Computed values

CdSiTeO6 in P312 | HSE06 | E_f: -1.65 eV atom⁻¹
monoclinic SrP3 in C2/m | RPA@r²SCAN | E_f: -0.75 eV atom⁻¹
CaRhAs in P-6m2 | PBEsol+SOC (remark: doubtful: it includes the strain energy of another functional's geometry) | E_f: -0.80 eV atom⁻¹
YSbO4 in P21/c | MACE-MPA-0 (machine-learned potential) | E_f: -2.52 eV atom⁻¹
rhombohedral BaTiS3 (barium titanium sulfide) in R-3c | PET-OMat-S (machine-learned potential) | E_f: -1.61 eV atom⁻¹
tetragonal CoIn2 in P4/mmm | r2SCAN | E_f: 0.04 eV atom⁻¹
hexagonal Hf4ZnGaC2 in P-6m2 | SevenNet-0 (machine-learned potential) | E_f: -0.71 eV atom⁻¹
trigonal ordered PbGe0.5Si0.5 in P3m1 | optB88-vdW (remark: doubtful: it includes the strain energy of another functional's geometry) | E_f: 0.36 eV atom⁻¹
trigonal Li3YAs2 in P-3m1 | PBEsol | E_f: -1.02 eV atom⁻¹
trigonal BaTlO6I in P312 | WC (remark: doubtful: it includes the strain energy of another functional's geometry) | E_f: -1.05 eV atom⁻¹
rhombohedral ordered InAs0.6Sb0.4 in R3m | r²SCAN+D3(BJ)+SOC | E_f: -0.28 eV atom⁻¹
tetragonal Ti2W2N3 in I4/mmm | PET-OMat-S (machine-learned potential) | E_f: -0.96 eV atom⁻¹